Calculated properties

We ran HSE06 on Zn2SiO4-III (+1% equibiaxial strain in (010)) and found that its computed smallest direct gap is 4.696 eV. As measured, unstrained Zn2SiO4 (willemite, R-3) has a band gap of 5.4 eV.

When ordered AgAlS0.5Se1.5 (C2) (uniaxial strain ε = +2.4% along [100]) is calculated with r2SCAN+rVV10, the computed smallest direct gap is 1.944 eV.